Calculations on Ba2SrRhSe6 in Fm-3m with r2SCAN yield a net moment of 0.19 μB/atom.
With PBEsol+U, we obtain for CsVCl3 in P63/mmc (+0.5% biaxial strain in the (0001) plane) (remark: doubtful) a net moment of 0.60 μB/atom.
Calculations on CrPd₉Ag₂ in P4/mmm (spins ferromagnetic) with PBEsol (remark: doubtful) yield a net moment of 0.24 μB/atom.
Calculations on V3S2Te4 in P3m1 with r2SCAN+rVV10 yield a net moment of 0.35 μB/atom.
Calculations on YFeCd5 in P4/mmm (+1.6% biaxial strain in the (110) plane) with PBEsol (remark: not the ground state) yield a net moment of 0.00 μB/atom.
With r2SCAN, we obtain for Y2Mn3CoPb4 in P-4m2 (remark: not the ground state; doubtful: two programs disagree under PBEsol) a net moment of 1.35 μB/atom.
Calculations on MnPd₅ in Amm2 (-1.5% uniaxial strain along [100]) with PBEsol yield a net moment of 0.00 μB/atom.
With PBEsol, we obtain for FeRh₃Al₂ in P4/mmm a net moment of 0.68 μB/atom.
With OFR2, we obtain for Co₅Cu₄Ge₂Sb in P3m1 a net moment of 0.42 μB/atom.
With PBEsol, we obtain for Fe₉Al₈In₄ in P1 (+1.5% biaxial strain in the (100) plane) a net moment of 0.76 μB/atom.
Calculations on GdSn3 in P4/mmm (-1.5% uniaxial strain along [110]) with PBEsol+U+SOC yield a net moment of 0.00 μB/atom.
With HSE06, we obtain for CoCuAuNi₂ in P4mm (-1.6% biaxial strain in the (001) plane) (remark: doubtful: the cell isn't fully relaxed) a net moment of 0.78 μB/atom.
Calculations on Ru₂Ge in P6₃/mmc with PBEsol+SOC yield a net moment of 0.27 μB/atom.
With r2SCAN, we obtain for Mn₃Ir in I4/mmm (-1.2% biaxial strain in the (001) plane) (remark: doubtful) a net moment of 0.61 μB/atom.
Calculations on MnSiN₂ (manganese silicon nitride) in R3̄m with r2SCAN (remark: not the ground state) yield a net moment of 0.00 μB/atom.
With v2-sregTM, we obtain for hexagonal tricobalt nitride (spins ferromagnetic) a net moment of 0.79 μB/atom.
Calculations on C₆H₁₆CoN₁₀O₈ in P1̄ (+3.6% biaxial strain in the (001) plane, other dimensions held) with rVV10 yield a net moment of 0.07 μB/atom.
Calculations on Rb₆Fe₂O₅ in Cm with HSE06 yield a net moment of 0.00 μB/atom.
Calculations on La₂CoO₄ in Cmce (spins ferromagnetic) with TM yield a net moment of 0.18 μB/atom.
With HISS, we obtain for Fe2Pd3Pt3 in Fmmm a net moment of 0.09 μB/atom.
With r2SCAN+rVV10, we obtain for Cr2TaNbC4 in P2/m a net moment of 0.57 μB/atom.
With PBEsol, we obtain for FePt₂Ni in P4/mmm (+6.75% shear strain between [110] and [001]) a net moment of 1.17 μB/atom.
With BEEF-vdW, we obtain for CaCrF₆ in R3̄ a net moment of 0.25 μB/atom.
Calculations on Mg₂CoCu₃O₆ in Pm (spins parallel) with PBEsol yield a net moment of 0.16 μB/atom.
With HSE06, we obtain for CuFeBi in P4/nmm (-0.8% uniaxial strain along [001]) a net moment of 0.92 μB/atom.
With PBEsol, we obtain for Sc₂MoS in R3̄m a net moment of 0.15 μB/atom.
With r2SCAN, we obtain for FePtNi₂Si₅ in Imm2 a net moment of 0.19 μB/atom.
Calculations on Co₇Pt in Fm3̄m (+2% biaxial strain in the (001) plane) with PBEsol yield a net moment of 1.49 μB/atom.
Calculations on rhombohedral bismuth iron oxide in R3c (+6.75% shear strain between [1-100] and [0001]) with HSE06 yield a net moment of 0.00 μB/atom. In experiments on BiFeO3 (perovskite), the saturation moment per atom is 0.01 μB (in a saturating field, 5 K, weak ferromagnetism of canted antiferromagnet, epitaxial film, SQUID magnetometry).
Calculations on BaCaFeN₂ in C2/m with HSE06 yield a net moment of 0.40 μB/atom.
Calculations on CrPd₁₂Zn₃ in P4/mmm with r2SCAN yield a net moment of 0.18 μB/atom.
Calculations on CoPtCu₂Al₄ in P4mm with HSE03 yield a net moment of 0.14 μB/atom.